Computed values

According to PBE0-D3(BJ) on r2SCAN+rVV10 geometries, the reaction Si-O + NH3 → Si-NH2 + H-O of one molecule with one Si-O bond in amorphous SiO2 (mean over 3 typical bonds) (remark: the same calculation in r2SCAN+rVV10 missed its lab check on reaction energies; a learned potential made the glass) has a reaction energy (from the free gas and the empty glass, negative if favourable) of 1.01 eV.